{"compound": "Nb-Mn-Zn compound Nb3Mn8Zn", "space_group": "P3m1, No. 156", "method": "AM05", "theoretical band gap [eV]": 0.00}